Simulation summary

1. AuAl₄Si (P4/mmm, #123): GGA-PBEsol (remark: doubtful; without LO-TO splitting) highest Γ-point phonon frequency 393 cm⁻¹
2. Ga₂Se₂S (Cm, #8), (100) biaxial strain, ε_∥ = -4.5%, ε_⊥ = 0: rVV10 (remark: without LO-TO splitting) highest Γ-point phonon frequency 342 cm⁻¹
3. LuAgSeTe (R-3m, #166): PET-OMat-S (machine-learned potential) (remark: without LO-TO splitting) highest Γ-point phonon frequency 176 cm⁻¹
4. ZrCuSi₂ (P4/nmm, #129), constrained to the ZrCuGe₂ lattice: MACE-MPA-0 (machine-learned potential) (remark: without LO-TO splitting) highest Γ-point phonon frequency 274 cm⁻¹
5. CdZn₆Te₇ (R3m, #160): r2SCAN meta-GGA (remark: without LO-TO splitting) highest Γ-point phonon frequency 199 cm⁻¹
6. MgHgSn₂As₃P (P1, #1), +2.25% (001) biaxial strain: PET-OMat-S (machine-learned potential) (remark: without LO-TO splitting) highest Γ-point phonon frequency 312 cm⁻¹
7. Al₂HfZn₃ (P4/mmm, #123): PET-MAD-S 1.6 (machine-learned potential) (remark: without LO-TO splitting) highest Γ-point phonon frequency 296 cm⁻¹
8. YAgS₂ (P2/m, #10): r2SCAN meta-GGA (remark: without LO-TO splitting) highest Γ-point phonon frequency 318 cm⁻¹
9. MgScPt (Cmcm): PET-OMat-S (machine-learned potential) (remark: without LO-TO splitting) highest Γ-point phonon frequency 378 cm⁻¹
10. Mo₂Ru₃Ag₂Rh (Amm2, #38): GGA-PBEsol (remark: without LO-TO splitting) highest Γ-point phonon frequency 251 cm⁻¹
11. V₂MoRh (Fm-3m, #225): HSE06 hybrid DFT (remark: without LO-TO splitting) highest Γ-point phonon frequency 241 cm⁻¹
12. Ir₂Au₅ (C2/m, #12): PET-OMAD-S (machine-learned potential) (remark: without LO-TO splitting) highest Γ-point phonon frequency 166 cm⁻¹